Simulation summary

1. CaTiN₂ [R3̄m]: r²SCAN calcium electric field gradient (V_zz) -3.60 ×10²¹ V/m², electric field gradient asymmetry η at the calcium nucleus 0.00, abs(C_Q) for Ca 3.55 MHz, highest Ca NQR frequency 0.760 MHz, titanium electric field gradient (V_zz) 0.57 ×10²¹ V/m², electric field gradient asymmetry η at the titanium nucleus 0.00
2. CaLa₃O₄Se₃ [Amm2]: r²SCAN real relative permittivity (n² − k²) at 633 nm -1.7, ε_2 at 633 nm 1.5
3. YPt₂Zn₃ [Immm]: r²SCAN orbital-resolved DOS at E_F for Y 4d (eV⁻¹ per Y atom) 0.59, orbital-resolved DOS at E_F for Pt 5d (eV⁻¹ per Pt atom) 0.16, orbital-resolved DOS at E_F for Zn 3d (eV⁻¹ per Zn atom) 0.006
4. RbIr(PO₄)₂ [R3̄]: HSE06 computed band-gap energy 1.06 eV